Calculated properties

Calculations on O at the coincidence interface of Cu(111) with two sheets of 2H-MoS2 (1 solute per 1.04 nm², 19:12 surface unit cell match, twist angle 6.6°, MoS$_2$ strain -0.2% and -0.2%) with rev-vdW-DF2 (remark: not checked against measurements; an idealized interface, with no sites tried inside the MoS2) yield an E$_{seg}$ at the most stable segregation site, relative to an interstitial site in bulk Cu (negative if bound) of -0.73 eV. With HSE06 hybrid DFT, we obtain for substitutional C on the Si site near the SiO$_2$/4H-SiC(11$\bar{2}$0) interface (z = 0.6 Å into a-SiO$_2$ (z = 0 at interface 2), bonding neighbors: 1 C, 3 O) (remark: one site in one model; involves a charge that breaks a bond of the interface's own; its depth differs with its charge; this method missed its lab check) a defect effective U parameter centered on charge state -1 of 0.34 eV. With HSE06 hybrid DFT, we obtain for an In dangling bond (backed by two As and one O) near the interface of Al2O3 on In-terminated InAs(001) (0.5 Å into the InAs from interface 2, the lower cation-terminated (001) face of InAs against Al2O3) (remark: one site in one model; a nearby site is lower; a lower state of another sort isn't counted; a charge may be bound only by the small cell; this method failed its lab check on Si and SiC) a defect effective U parameter centered on charge state 0 of 0.23 eV. Calculations on the step AlCl₃* + CuI* → AlCl₃I* + Cu* on θ-CuAl₂(101) terminated by Al/Cu with rev-vdW-DF2 (remark: this method puts whole depositions too far uphill) yield a reaction energy E$_{rxn}$, non-interacting separate adsorbates of 0.57 eV. Calculations on polar orthorhombic (Pca21) ZrO2 with Ho on 6.25% of the cation sites and compensating vacancies on 1.56% of the O sites (stress-free, one quasi-random Zr30Ho2O63 cell, uniform polarization reversal with the polar and spacer layers swapping roles) with r2SCAN+rVV10 (remark: 4f levels left out) yield an average volume per cation in the transition-state structure of 34.28 Å^3 and a calculated VBM–CBM gap (at the transition state) of 4.0 eV. Calculations on the reaction Ni(EtCp)2* → Ni(EtCp)* + (EtCp)* on Al/Ni-terminated NiAl(110) precovered with 2.4 (EtCp) per nm² (slab area 1.64 × 10⁻¹⁴ cm² per cell) with rev-vdW-DF2 (remark: this method missed its lab check on clean surfaces' barriers; the layer rearranges into a higher form than its reference, and a lower one may exist; the search may have missed a lower arrangement of the layer; DFT didn't follow the whole path; the saddle is mainly another motion than the bond's breaking) yield an energy barrier for the surface reaction from the adsorbed initial state of 2.35 eV and a transition-state level on the energy profile, with the gas-phase reactant as zero of 1.46 eV. Calculations on CH$_3$OH* → CH$_3$* + OH* on Ru(0001) precovered with 11.8 F atoms/nm² (slab area 1.02 × 10⁻¹⁴ cm² per cell) with r2SCAN+rVV10//rev-vdW-DF2 (remark: not checked against measurements) yield a reaction energy E$_{rxn}$, non-interacting separate adsorbates of 0.97 eV. With HSE06 on r2SCAN geometries, we obtain for an O atom (bonded to 1 In and 3 Zn at 2.01 to 2.07 Å) in amorphous InZnO_x (In/Zn = 1/3) (quenched sample no. 6, free of defects) (remark: such values missed their lab check; a learned potential made the glass) a ¹⁷O quadrupolar coupling constant C_Q of 3.40 MHz. Calculations on the band of the bend of OH bonded to Si (one mode per cell) at the reacting site after the step O-HfCl(OH)2* + H2O → O-Hf(OH)3* + HCl (earlier: HfCl4 binds at O-H and loses Cl as HCl, then H2O replaces the grafted group's Cl with OH, releasing HCl (twice)) on (101) surface of α-cristobalite SiO$_2$ with 4.9 Q³ silanols/nm² (computational cell 1.6 nm² in area) with DFT (PBEsol) (remark: such values missed their lab check in r2SCAN+rVV10; the product may have lower forms) yield a harmonic frequency of 1107 cm⁻¹. With r2SCAN meta-GGA, we obtain for an In atom (neighbours O at 2.02, 2.02, 2.13 and 2.17 Å; nearest metal Zn at 3.23 Å; 2.23 Å from the defect) at an O vacancy (charge +2; the missing O was bonded to 2 In and 2 Zn; nearest metals Zn at 2.1 Å, In at 2.2 Å, In at 2.4 Å, Zn at 3.1 Å and In at 3.8 Å) in amorphous In-Ga-Zn oxide (In:Ga:Zn = 3:1:1) (remark: not checked against measurements; a learned potential made the glass; without the cell's charged background, about 0.2 eV higher per unit of positive charge; with the core hole its sign may differ) an initial-state In 1s core-level binding energy shift relative to the In average in the defect-free film of 0.85 eV and an initial-state chemical shift of the In 1s XPS binding energy from the same atom's defect-free value of 0.70 eV. Calculations on the gas-phase reaction AlMe2(O2CH) → AlMe2 + O2CH with CCSD(T)//PBE0-D3(BJ) (remark: not checked against measurements; a large T1 diagnostic; the program warned about an electronic state) yield a bond dissociation enthalpy (BDE) at 298 K of 593.3 kJ mol⁻¹. Calculations on a Ga atom (neighbours O at 1.83, 1.84, 2.00 and 2.18 Å; H at 1.63 Å; nearest metal Ga at 2.93 Å; 1.63 Å from the defect) at an O vacancy holding two H (charge 0; as two H on metals; the missing O was bonded to 2 Ga and 1 Zn; nearest metals Zn at 1.7 Å, Ga at 2.3 Å, Ga at 2.3 Å, Zn at 3.4 Å and Ga at 3.4 Å) in amorphous GaZnO_x (Ga/Zn = 1/2) with r2SCAN ΔSCF (remark: not checked against measurements; a learned potential made the glass) yield a Ga 2p chemical shift in binding energy, referenced to the average of all Ga sites in the defect-free film of 0.05 eV. With HSE06 hybrid DFT, we obtain for a Ge-on-Al substitution complexed with a Hf-on-Al substitution in AlN (charge -1, spin 1/2, about Cs symmetry, nucleus: Hf with 4 N at 2.00 to 2.23 Å and 1 Ge at 2.59 Å, part of the defect and with the most spin) a net spin within the atom's Voronoi cell of 0.369 electrons, a N$_s$↑ − N$_s$↓ in the atom's PAW sphere of 0.002 electrons, a p-orbital spin population in the atom's PAW sphere of 0.004 electrons and an integrated d spin density inside the atomic PAW sphere of 0.279 electrons. Calculations on a free-standing (001) film of 6 cation layers cut from antipolar orthorhombic (Pbca) Hf0.5Zr0.5O2 (indexed on a 10.0 × 5.2 × 5.1 Å cell, Hf and Zr in alternate planes, at +1.5% biaxial strain, bare) with PBEsol on r2SCAN+rVV10 geometries (remark: not checked against measurements; it may have no barrier to the lower form; only metastable) yield a surface energy γ (mean of both faces, relative to the equally strained crystal) of 1.7 J/m2, a ΔE vs. unstrained bulk m-phase (P21/c) of 538.1 meV per cation and a magnitude of the vacuum potential step across the slab of 0.00 eV. Calculations on a Ni-on-In substitution in InAs (neutral charge state, spin moment 3 μ$_B$, defect density 1×10²⁰ cm⁻³) with r2SCAN + T-matrix and Boltzmann transport (remark: this method missed its lab check; leaves out scattering by the defect's spin or reorientation; the change in the bonds probably reaches beyond the atoms calculated; the host's gap nearly or wholly closes in this functional) yield a LTC at 300 K with the defect modelled solely by its mass difference ΔM of 21.2 W/m-K and a lattice thermal conductivity at 300 K with defect scattering from force-constant changes only of 18.4 W/m-K. With r2SCAN ΔSCF on r2SCAN+rVV10 geometries, we obtain for an S atom (in CH3O3S; bonded to 3 O and C; accepting an H bond from O) of the adsorbed product of the step OH* + MeSO3H → O3SMe* + H2O on hydroxylated rutile SnO2(110), with 4.7 terminal OH and 4.7 bridging OH per nm² (coverage 0.78 per nm²) (remark: not checked against measurements; the product may have lower forms) an E$_B$(S 2p3/2) − E$_B$(S 2p3/2, S bonded to 3 O and C in gas-phase MeSO3H) of -1.31 eV, an initial-state part of the S 2p3/2 shift (relative to S bonded to 3 O and C in gaseous MeSO3H) of 0.03 eV and a final-state (screening) part of the S 2p3/2 shift (relative to S bonded to 3 O and C in gaseous MeSO3H) of -1.34 eV. With HSE06 hybrid DFT, we obtain for the Bi–vacancy pair (E center) in Si (charge 0, spin 1/2, about Cs symmetry, nucleus: Si with 4 Si at 2.36 Å, 3.83 Å from the atom with the most spin, mean of 2 alike) (remark: the ground state is unsure; may be spin-contaminated) a net spin within the atom's Voronoi cell of 0.034 electrons, a N$_s$↑ − N$_s$↓ in the atom's PAW sphere of 0.003 electrons, a p-orbital spin population in the atom's PAW sphere of 0.013 electrons and an integrated d spin density inside the atomic PAW sphere of 0.001 electrons. With r2SCAN with half a core hole, we obtain for the O atom (of those within 4 Å) whose 1s level changes most at an O vacancy (charge +2) in amorphous InGaO_x (In/Ga = 1/5) (remark: such values missed their lab check; a learned potential made the glass; some sites aren't minima in HSE06; most sites include a lasting rearrangement of the glass) a site-averaged O K-edge XANES centroid for O coordinated by 2 Ga (4 sites, range 528–548 eV, broadening 1 eV, aligned to the experimental ZnO peak) of 538.86 eV, a site-averaged O K-edge XANES centroid for O coordinated by 3 Ga (20 sites, range 528–548 eV, broadening 1 eV, aligned to the experimental ZnO peak) of 539.11 eV, a spectral centroid E$_c$ of the O K-edge absorption over 528–548 eV at 1 eV broadening, calibrated using the measured ZnO peak and averaged over the 4 sites with 2 In + 2 Ga coordination of 538.75 eV, a spectral centroid E$_c$ of the O K-edge absorption over 528–548 eV at 1 eV broadening, calibrated using the measured ZnO peak and averaged over the 6 sites with 1 In + 2 Ga coordination of 539.03 eV, a mean shift of the O K-edge absorption onset relative to the same atom in the defect-free structure (38 sites) of -0.12 eV and an edge-onset shift ΔE in the O K-edge absorption spectrum versus the same atom in the defect-free host, lowest of 38 sites of -1.84 eV. With DD-PBE0 on HSE06 geometries, we obtain for a vanadium-on-Ti substitution in tetragonal TiSrO$_3$ [I4/mcm, No. 140] (charge -1, spin 1, about C1 symmetry, nucleus: O with 1 Ti at 1.92 Å, 1 V at 1.97 Å and 3 Sr at 2.66 to 2.84 Å, 1.97 Å from the atom with the most spin) (remark: some of the distortion may be the host's own) an isotropic ¹⁷O hyperfine constant A$_{iso}$ of 3.35 MHz, a uniaxial hyperfine constant b of the oxygen-17 nucleus (A∥ = a + 2b) of -1.35 MHz, an electric quadrupole interaction constant eQV_zz/h of O-17 of -1.28 MHz and a net spin within the atom's Voronoi cell of 0.007 electrons. Calculations on an interstitial Li atom in sphalerite (ZnS) with DD-RSH-CAM + a hydrogenic model with r2SCAN's band mass (remark: a lower state may be missing; this method missed its lab check) yield a (0/+) donor level above the valence band of 4.06 eV and a (0/+) donor level below the conduction band of 0.04 eV. Calculations on Al segregated to the coincidence interface between Rh(111) and TiN(001) (substitutional on Rh (3.3 Å from the interface plane, one solute per 1.00 nm²), 16:11 commensurate cells, misorientation 4.3°, TiN strains 2.4% and -0.8%) with r2SCAN meta-GGA (remark: not checked against measurements; an idealized interface, with no sites tried inside the TiN) yield an energy of the segregated solute minus that of the solute on a substitutional site in bulk Rh of -0.14 eV. Calculations on a C-on-B substitution complexed with an O-on-N substitution in cubic BN (lowest formation energy configuration for each q) with r2SCAN meta-GGA (remark: not checked against measurements) yield a (−/0) acceptor level above the valence band of 4.88 eV, a rate of change with pressure of E$_T$ − E$_V$ for the (0/-1) level of 29 meV/GPa and a pressure coefficient of E$_C$ − ε(0/-1) of -25 meV/GPa. Calculations on the Al(N(CH$_3$)$_2$)2F adsorbate on the Al-terminated ZrAl$_3$(110) surface (D0₂₃ structure) with optB88-vdW//rev-vdW-DF2 (remark: the same calculation in rev-vdW-DF2 missed its lab check) yield an energy of adsorption (negative = exothermic) of -3.11 eV and a formation energy relative to Al(s), CH$_4$(g), NH$_3$(g), HF(g) and H$_2$(g) of -1.48 eV. Calculations on Ti-substituted GaN (P63mc, Ga-site dopant fraction 6.25%, dopant concentration 2.7×10²¹ cm⁻³) (periodic array of neutral dopants, undoped r2SCAN lattice, site symmetry m, no SOC) with HSE06 on r2SCAN geometries (remark: not checked against measurements; another form is close in energy, and other methods may prefer it) yield a change in VBM energy due to doping, with the host atom cores as reference of -0.114 eV, a remaining spectral weight at the top of the valence band of 88 %, an atom-projected weight of Ti at the valence band edge E$_V$ of 0.9 %, an energy of the minority-spin valence band edge relative to the majority-spin edge of 0.007 eV, a ΔE$_{CBM}$ (doped minus undoped, host cores aligned) of 0.102 eV and a Bloch spectral weight of the CB edge of 96 %. Calculations on a Si vacancy near the Si$_3$N$_4$/Si(001) interface (site coordinated to 4 Si in the Si layer, 3.8 Å from interface 1, Fermi level at the top of the Si valence band, with respect to elemental Si) with HISS (remark: one site in one model; the defect moves or rebonds away from this site; includes a wider rearrangement of the stack; its rebonding leaves an atom further out short of a bond; not converged with the cell's size; not checked against measurements) yield a ΔE$_f$, charge state -1 of 4.18 eV. Calculations on P21/c-phase ZrO$_2$ doped with calcium (3.12% of cations), with oxygen vacancies on 1.56% of oxygen sites for charge compensation and on another 3.12% without compensation (fully relaxed, single Zr$_{31}$CaO$_{61}$ SQS) with r2SCAN meta-GGA (remark: not checked against measurements; a structure wasn't relaxed in its final electronic state) yield a calculated VBM–CBM gap (counting any defect levels) of 0.8 eV. With r2SCAN molecular dynamics, we obtain for one impact of a neutral 50 eV Ar atom on Mo(110), with half a layer of O in threefold hollows (2×1) (incident along the normal, on a line that passes 0.97 Å from Mo 0.1 Å below the top and 1.70 Å from Mo at the top, slab at 0 K, depths below the host's highest atom, negative above it) (remark: one trajectory, not a mean) a kinetic energy of the projectile at t = 23 fs of 18.46 eV, a kinetic energy of the projectile at t = 32.4 fs of 8.79 eV, a kinetic energy of the projectile at t = 60 fs of 4.96 eV, a kinetic energy of the projectile at t = 73.2 fs of 5.13 eV, a kinetic energy of the projectile at t = 86.1 fs of 5.29 eV and a kinetic energy of the projectile at t = 111.7 fs of 5.39 eV. Calculations on the etch step (*Ge)GeH3 + H2O(g) → *GeH + GeH3(OH)(g) (H2O breaking the last Ge-Ge back bond) on H-covered Ge(111) with one adatom bound to each topmost Ge (simulation box with 1.25 nm² in-plane area) with transition-state theory on HSE06-D3(BJ)//r2SCAN+rVV10 with a ωB97M-V cluster correction (remark: r2SCAN+rVV10 missed its lab check on barriers) yield a log10 of the rate of passage through the TS in s⁻¹ per free site from the gas-phase reactant at 1 Torr and 25 °C of -26.2, a log10 of the rate of passage through the TS in s⁻¹ per free site from the gas-phase reactant at 1 Torr and 250 °C of -14.2, a log10 of the rate of passage through the TS in s⁻¹ per free site from the gas-phase reactant at 1 Torr and 600 °C of -7.8 and a log₁₀ of the surface reaction rate constant k (s⁻¹) from the adsorbed state at 25 °C of -18.2. With DD-r2SCAN, we obtain for a Sn-on-Hf substitution complexed with a Ta-on-Hf substitution in baddeleyite-type HfO$_2$ (N↑ − N↓ equivalent to 0 μB at q = +1 and 1 μB at q = 0, higher-lying local minimum at q = 0) (remark: one charge is never the lowest (negative U); the host also self-traps holes; such values missed their lab check) a vertical photoluminescence energy for hole capture at charge 0 of 4.08 eV and a vertical photoionisation energy for hole release from charge state +1 of 5.94 eV. Calculations on a Hf-on-Ga substitution in GaP (charge 0, spin 1/2, about D2 symmetry, nucleus: P with 3 Ga at 2.35 to 2.36 Å and 1 Hf at 2.49 Å, 2.49 Å from the atom with the most spin, mean of 4 alike) with PBEsol on HSE06 geometries (remark: the isotropic part lacks core polarization; in a test radical the isotropic part was over 25% off the all-electron value) yield a ³¹P isotropic hyperfine interaction a$_{iso}$ of -32.9 MHz and an axial hyperfine parameter b of phosphorus-31 (with A∥ = a + 2b) of 0.80 MHz. Calculations on GaSb (F-43m) with S replacing 1.56% of the Sb atoms (2.7×10²⁰ cm⁻³) (non-SOC calculation, ordered array of charge-neutral dopants, undoped r2SCAN+rVV10 cell parameters) with LAK on r2SCAN geometries (remark: not checked against measurements) yield an E$_c$(L) − E$_{CBM}$ in the undoped host of 0.129 eV and an undoped-host conduction valley offset from the CBM at 0.81 along Γ→X of 0.464 eV. With DLPNO-CCSD(T)/CBS//B3LYP-D4 plus ωB97M-V/SMD solvation, we obtain for the aqueous oxidation of the Si-H bond of Si(SiH3)(OH)2-H (a cluster model of silicon) by H2O2 with F⁻ (3 further explicit waters, etchant at 1 mol/L, its parts already together, multistep oxidation) (remark: this method missed its lab check) a Gibbs free energy of activation ΔG‡ at 25 °C for the greatest climb from the reactants or any previously reached minimum of 92.3 kJ mol⁻¹ and a log₁₀(k$_{TST}$/s⁻¹) per bond (25 °C, [preassociated etchant] = 1 M) of -3.4.